[r2SCAN] AgSSeY [Cmm2, #35], +0.75% uniaxial deformation along [010]: lowest optical phonon at the zone centre (negative if imaginary) = 33.65 cm⁻¹, mean electronic relative permittivity = 7.458, long-wavelength refractive index (mean over directions) = 2.731
[PBEsol] AlCdGaSSe₃ [P1, #1], -2% (001) biaxial strain: lowest optical phonon at the zone centre (negative if imaginary) = 64.35 cm⁻¹
[PBEsol] Li2ScBS4 [I-4], on the lattice of Li2AlBS4: lowest optical phonon at the zone centre (negative if imaginary) = 92.45 cm⁻¹
[PBEsol] Cd₃MgS₄ [R3m, #160], under biaxial strain of -4.5% in the (10-10) plane, other dimensions fixed: lowest optical phonon at the zone centre (negative if imaginary) = 23.19 cm⁻¹
[PBEsol] α-BeO₄S, at 3 gigapascals: lowest optical phonon at the zone centre (negative if imaginary) = 196.8 cm⁻¹, mean lattice thermal conductivity at 300 K = 20.10 W/(m K), lattice thermal conductivity across the c axis at 300 K = 20.26 W/(m K), lattice thermal conductivity along the c axis at 300 K = 19.78 W/(m K), mean lattice thermal conductivity at 300 K with a single isotope of each element = 20.16 W/(m K)
[vdW-DF3-opt1] AlHfIrSr [F-43m, #216]: lowest optical phonon at the zone centre (negative if imaginary) = 108.4 cm⁻¹
[SevenNet-l3i5 (machine-learned potential)] CdPb₂S₆Sn₃ [C2/m, #12]: lowest optical phonon at the zone centre (negative if imaginary) = -27.09 cm⁻¹
[HSE06] InMnSn [P4/nmm, #129]: lowest optical phonon at the zone centre (negative if imaginary) = 54.76 cm⁻¹